Calculated properties

compound, space group, system, method, calculated smallest direct gap [eV]
La4 O8 Pt1, #65, on the lattice of La4NiO8, evGW0@r2SCAN, 3.516